PBE predicts that an oxygen atom occupying a nitrogen lattice site in HfN2W in P-6m2 (5.56% O-doped) has a lattice constant a of 2.950 Å, a lattice constant c of 5.901 Å, a mean distance from the doped site to its 6 nearest neighbours of 2.280 Å and a change in volume per atom of 0.167 %. r2SCAN predicts that BaO6PbSn2 in P4/mmm has a lattice constant a of 4.110 Å, a lattice constant c of 8.211 Å, a density of 8.116 g/cm³, a mean distance to the nearest neighbour of 2.219 Å and a mean distance from Pb to its 12 nearest neighbours of 2.895 Å. GW (G₀W₀@PBE) predicts that Cl6CsInLiRb in F-43m has a calculated band gap of 5.38 eV. PET-OMAD-S+D3(BJ) (machine-learned potential) predicts that Al3As3GaIn2P3 in Cm has a shear modulus (Hill average) of 33.80 GPa, a Young's modulus (Hill average) of 87.86 GPa, a highest zone-centre vibration of the computed cell of 428.0 cm⁻¹, an energy of mixing from GaAlPAs and InAlPAs in the R3m structure of -3.762 meV/atom, a Poisson's ratio (Hill average) of 0.300 and a Vickers hardness (empirical estimate) of 5.104 GPa. PBE predicts that InAlGa2O6 in R3 has a volume of 10.5 Å³ per atom. PBEsol+D3 predicts that the neutral arsenic self-interstitial in Al4As2PSb in Pm (periodic cell with 32 atoms) (remark: doubtful: the moment doesn't fit the electron count, so bands are partly filled on this k-mesh) has a net spin moment of the cell of 0.865 μB and a largest spin moment on one atom of 0.391 μB. PET-OMAD-S (machine-learned potential) gives the (10-10) surface of B6N3AsP2 in P31m (8.7 Å film) a surface energy of 0.00 J/m². PBE predicts that a neutral vacant titanium site in ordered Zr0.5Ti0.5O2 in Pmc21 (periodic cell with 24 atoms) has a mean outward shift of the defect site's first shell of neighbours of 0.374 Å and a largest shift of a host atom of 1.141 Å. r2SCAN gives a neutral thallium-on-copper antisite defect in Cu2Te2Tl in I4/mmm (periodic cell with 25 atoms) a density of states within about 0.4 eV of the Fermi level of 0.362 states/eV per atom. PBE predicts that a neutral Ag vacancy in AgAl in Pmmn (under -1.2% of biaxial strain in the (010) plane, 32-atom cell, Ag-rich) has a formation energy of 0.67 eV. PBEsol predicts that a germanium atom occupying an arsenic lattice site in AsHMg2 in P4/mmm (1/8 substitution) has a density of states within about 0.4 eV of the Fermi level of 0.126 states/eV per atom. PBE predicts that Ge5SiW3 in Fmm2 has a formation energy of 0.01 eV per atom.